Computed values

| crystal | symmetry | system | theory | cell volume per atom [Å³/atom] |
|---|---|---|---|---|
| CaFe(CO3)2 | P-1, No. 2 | - | r2SCAN+U | 11.0 |
| AgGa7Al8Sb16 | P1, No. 1 | - | HSEsol | 28.5 |
| Au2Cd3 | P-3m1, No. 164 | - | DFT-r2SCAN | 21.2 |
| NaMgVO4 | Pnma | - | r2SCAN+U | 11.8 |
| CaFe2O4 | Pnma | - | DFT-r2SCAN | 10.6 |
| Sn2Sb2Te5 | P-3m1 | - | DFT-r2SCAN | 33.4 |
| ordered CdTe0.8Se0.2 | P3m1, No. 156 | - | HSE06+D3 | 32.3 |
| V4GaAlN2 | P-6m2 | no spin | DFT-r2SCAN | 11.5 |